First-principles data

Co2Si3(0001) (P-3m1) (d_slab = 9.3 Å) was studied in PBEsol+SOC (remark: doubtful: it includes the strain energy of another functional's geometry), where its surface energy equals 1.77 J/m2.
vanadium(III) oxyfluoride (Pnma) was studied in DFT-r2SCAN, where its total magnetic moment per atom equals 0.67 μ_B/atom.
The (11-20) surface of Nb4V2Mo3 (P-3m1) (6.7 Å film) was studied in DFT-HSE06 (remark: doubtful: it includes the strain energy of another functional's geometry), where its surface energy equals 2.77 J/m2.
Within DFT-HSE06, MnCo5Ni4 (Pmmm) (remark: doubtful) is found to have an E_f of -0.12 eV atom⁻¹.
Fe8Si(1 0 1) (I4/mmm) (d_slab = 9.3 Å) was studied in DFT-r2SCAN, where its DOS within ~0.2 eV of EF equals 0.623 states/eV per atom, its spin polarisation near the Fermi level equals -46.54 % and its largest local spin magnetic moment μ_spin equals 2.948 μ_B.
Within HISS, YMn4Si2(1 0 0) (Cmmm) (d_slab = 9.6 Å) is found to have a calculated VBM–CBM gap of 0.00 eV.
Within DFT (LDA), the (101) surface of Ti5Rh4Pd (P4/mmm) (11.5 Å film) (remark: doubtful: it includes the strain energy of another functional's geometry) is found to have a surface energy of 2.59 J/m2.
LaRhGa3(1 0 0) (I4mm) (d_slab = 6.4 Å) was studied in HISS, where its vacuum work function equals 3.96 eV.
NdCoSb2(1 0 0) (P4/nmm) (d_slab = 4.3 Å) was studied in mTASK, where its total magnetic moment per atom equals 1.18 μ_B/atom.
Within DFT-HSE06, Nb-site Zr (ZrNb) (site 2 of 2) in MnNb2S4Se2 (P3m1) (sublattice concentration 1/8) (remark: not the ground state) is found to have a net magnetic moment of the simulation cell (spin only) of 11.73 μ_B and a largest local spin magnetic moment μ_spin of 3.821 μ_B.
Within HSE12s, Y2RuCo(1 1 0) (Fm-3m) (d_slab = 11.8 Å) is found to have a calculated VBM–CBM gap of 0.00 eV.
KNaRu2O6 (C2/c) was studied in MACE-MPA-0 (machine-learned potential) (remark: not the ground state; doubtful: it relaxed to a cell whose proportions differ from the given one's by over 8%), where its E_f equals -1.31 eV atom⁻¹.
Within DFT-r2SCAN, a neutral S vacancy in Pu2O2S (P-3m1) (30-atom cell, from the pure elements) (remark: doubtful: it includes the strain energy of another functional's geometry) is found to have a formation energy of 4.20 eV.
Hf3C2N (P-3m1) was studied in DFT-PBEsol, where its atomic volume equals 12.0 Å³/atom.
Si-site Re (ReSi) in barium disilicide (P4332) (sublattice concentration 1/16) was studied in DFT (LDA), where its calculated E_gap (HOMO-LUMO) equals 0.000 eV.
Within HSE06+D3(BJ), W2VMoS2Te5Se (P1) is found to have a DOS within ~0.4 eV of EF of 0.272 states/eV per atom.